First-principles data

Compound & Space group & Case & Functional & Remark & Result \\
\hline
HfH(cyclo[CCHCHCHCH])CpCl adsorbed on Hf/N-terminated HfN(100) & - & - & rev-vdW-DF2 & - & net atoms-in-molecules (AIM) charge of the adsorbate -1.26 e; adsorption-induced work function shift Δφ for a surface area of 1.54 nm² per adsorbate 0.42 eV; upper end of the adsorbate's harmonic vibrational spectrum 3155 cm^-1 \\
AlF3 & - & recoiling Al atom, 176-atom α-AlF3 supercell at 0 K, 6-fold F-coordinated recoil atom, v ∥ [-0.28 1 -0.72 -0.28], 24° to the nearest bond, b = 0.8 Å for the F atom 1.6 Å ahead, one trajectory, T_recoil = 74 eV & r2SCAN molecular dynamics & - & PKA displacement at t = 35.96 fs 4.71 angstrom; PKA displacement at t = 54.44 fs 4.67 angstrom; PKA displacement at t = 80.94 fs 4.36 angstrom; PKA displacement at t = 120.56 fs 4.67 angstrom; PKA displacement at t = 180.64 fs 4.79 angstrom; PKA displacement at t = 270.37 fs 4.25 angstrom \\
TiAl3 & I4/mmm & Bi substitutional on Al, energetically preferred site among the inequivalent ones & RPBE on r2SCAN geometries & not checked against measurements & heat of solution of bismuth (references: bulk Bi and bulk Al) 1.38 eV \\
oxygen interstitial close to the SiO2/Si3N4 interface & - & 1.4 Å deep in the amorphous Si3N4 measured from interface #2, number of Si bonds 2 for charge +2 e and 2 for charge -2 e & TASK & one site in one model; the glass itself may hold the carrier; includes a wider rearrangement of the stack; its depth differs with its charge; the same calculation in HSE06 missed its lab check & thermodynamic transition level ε(+1/0) relative to the valence band maximum of amorphous Si3N4 0.64 eV \\